First-principles data

When perovskite CaZrS3 (Pnma) (ion: Ca, by: vacancy) is calculated with the learned potential PET-MAD (on structures that it relaxed and DFT didn't), the Em for Ca vacancy migration (ML potential) is 1.99 eV and the Ca vacancy migration barrier for 3D diffusion (machine-learning potential) is 2.11 eV.
We ran the learned potential PET-MAD (on structures that it relaxed and DFT didn't) on tetragonal Ca2SbBr (I41/amd, No. 141) (ion: Ca, by: vacancy) and found that its Em for Ca vacancy migration (ML potential) is 1.03 eV and its Ca vacancy migration barrier for 3D diffusion (machine-learning potential) is 1.35 eV.
When rhombohedral Zr3Ca2S8 (R-3m, No. 166) (ion: Ca, by: vacancy) is calculated with the learned potential PET-MAD (on structures that it relaxed and DFT didn't), the Em for Ca vacancy migration (ML potential) is 1.14 eV.